1. LaSiBO₅ stillwellite (space group P3₁), (10-10) face, terminated by O over O, LaSi (out of LaSiO) and O, from the bulk band edges: HSE06 electron affinity χ 1.11 eV
2. Ga₂SnO₄ (space group Ama2), (010) face, terminated by 2 Ga over 3 O, from the bulk band edges: r²SCAN electron affinity χ 2.92 eV
3. Sr6Si2O (space group P21/c), (010) surface, ending in Sr over Sr and Si, from the bulk band edges: r²SCAN electron affinity χ 1.63 eV
4. Ba₂ErCl₇ (space group P2₁/c), (010) face, terminated by Ba over Cl and Cl, from the bulk band edges: r2SCAN+rVV10 (remark: 4f levels left out) electron affinity χ 1.12 eV
5. apatite-type Ba₅Mn₃O₁₂F, (0001) face, terminated by half a layer of Ba over 3 O, from the bulk band edges: HSE06 electron affinity χ 1.67 eV
6. DyPS₄ (space group I4₁/acd), (213) face, terminated by S (out of PS) over 2 S, S, 2 S, 2 Dy, P (out of PS) and P₃S₃, from the bulk band edges: r²SCAN (remark: 4f levels left out) electron affinity χ 4.16 eV
7. BiRuSbO₆ (space group P-31c), (10-10) face, terminated by half a layer of Bi₂O₄ over RuSb, from the bulk band edges: r²SCAN electron affinity χ 4.69 eV
8. BaAgP (space group P6₃/mmc), (0001) face, terminated by half a layer of Ba over AgP, from the bulk band edges: HSE06 (remark: The ionisation energy lies outside the usual range, so it may be wrong) electron affinity χ 0.36 eV
9. Y₂CoF₈ (space group C2/m), (111) face, terminated by 2 F over F, from the bulk band edges: HSE06 electron affinity χ 2.48 eV
10. Pd₂P₂O₇ (palladium(II) diphosphate) (space group C2/c), (001) face, terminated by half a layer of Pd over 2 O, from the bulk band edges: HSE06 electron affinity χ 5.38 eV
11. Wadsley–Roth Nb₉VO₂₅, (100) face, terminated by half a layer of O over NbO₂, from the bulk band edges: r²SCAN electron affinity χ 5.02 eV
12. Ag₃Rh(PO₄)₂ (space group C2/m), (001) face, terminated by half a layer of Ag over O, from the bulk band edges: r²SCAN electron affinity χ 3.63 eV
13. Ca₃Ga₂Ge₄O₁₄ (calcium gallogermanate) (space group C2), (100) face, terminated by O over Ca, from the bulk band edges: HSE06 electron affinity χ 3.49 eV
14. ZnSnP₂ (zinc tin diphosphide) (space group P-4m2), (001) face, terminated by half a layer of Zn over P, from the bulk band edges: r²SCAN electron affinity χ 3.97 eV; vs expt.: ZnSnP2 (chalcopyrite, I-42d): electron affinity = 4.25 eV
15. Ba₅As₃ (space group P6₃/mcm), (10-11) face, terminated by Ba over As, from the bulk band edges: HSE06 electron affinity χ 2.44 eV
16. cuprite (dicopper oxide), (110) face, terminated by half a layer of Cu over CuO, from the bulk band edges: r²SCAN electron affinity χ 3.82 eV; vs expt.: Cu2O (cuprite, Pn-3m): electron affinity = 3.1 eV (300 K, approximate value)
17. BaMoOF4 (space group Pbcm), (110) surface, ending in F over Ba, from the bulk band edges: r2SCAN+U electron affinity χ 4.12 eV
18. Sr3Al4O9 (space group P-1), (010) surface, ending in Sr over O, from the bulk band edges: r²SCAN electron affinity χ 0.40 eV
19. InAlS₃ (space group Cmc2₁), (010) face, terminated by S over S and Al, from the bulk band edges: r2SCAN+rVV10 electron affinity χ 4.60 eV
20. RbSb2 (space group C2/m), (20-1) surface, ending in Sb over Sb and Rb, from the bulk band edges: r2SCAN+rVV10 electron affinity χ 3.96 eV
21. BiNiO(AsO4) (space group P-1), (12-1) surface, ending in O (out of 3 O) over Ni, BiO, As, O, 2 O (out of 3 O) and 3 O, from the bulk band edges: r2SCAN+U electron affinity χ 2.57 eV
22. BaF₃ (space group Pmmn), (001) face, terminated by 2 F over Ba, from the bulk band edges: HSE06 electron affinity χ 6.01 eV
23. CaWO4 (space group I41/amd), (110) surface, ending in 2 O over CaW, from the bulk band edges: HSE06 electron affinity χ 2.97 eV
24. RbPbIO₆ (space group P6₃22), (10-12) face, terminated by O over O, from the bulk band edges: r²SCAN electron affinity χ 5.15 eV